DFT results

1. HfZrCO (space group R3m): DFT-r2SCAN E_form -1.94 eV per atom
2. Ba2RuZnO6 (space group #225): DFT-PBEsol (remark: not the ground state) E_form -1.93 eV per atom
3. La3ScO6 (space group R-3): DFT-r2SCAN E_form -3.72 eV per atom
4. ordered Pb2ZnSe1.5Te1.5 (space group #8): SOGGA E_form -0.33 eV per atom
5. WSi5C6 (space group #156): DFT-r2SCAN E_form -0.14 eV per atom
6. La2Fe2AlSiC (space group Cm): DFT-r2SCAN E_form -0.36 eV per atom
7. NaAgSeTe2 (space group #15): vdW-DF3-opt2 (remark: doubtful: it includes the strain energy of another functional's geometry) E_form -0.23 eV per atom
8. NaNbTe2 (space group #187): DFT-r2SCAN E_form -0.73 eV per atom
9. ordered Hf0.75Ti0.25Se1.25Te0.75 (space group #156): rev-vdW-DF2 (remark: doubtful: it includes the strain energy of another functional's geometry) E_form -1.15 eV per atom
10. NbMoN (space group Pmn21): r²SCAN+SOC E_form -0.66 eV per atom
11. CaLa2TiO6 (space group #12): vdW-DF2 (remark: doubtful: it includes the strain energy of another functional's geometry) E_form -3.65 eV per atom
12. Ba2MgS3 (space group P-3m1): PET-MAD-S 1.6 (machine-learned potential) E_form -2.10 eV per atom
13. BGa4P4Sb (space group #160): r²SCAN-L (remark: doubtful: it includes the strain energy of another functional's geometry) E_form -0.17 eV per atom
14. Na2YAgI5Br (space group #1): DFT-PBEsol E_form -1.32 eV per atom
15. ordered W0.5Mo0.5Ge2 (space group #12): DFT-HSE06 E_form -0.06 eV per atom
16. In5Ga2P3Bi4 (space group R3m): DFT-r2SCAN E_form -0.05 eV per atom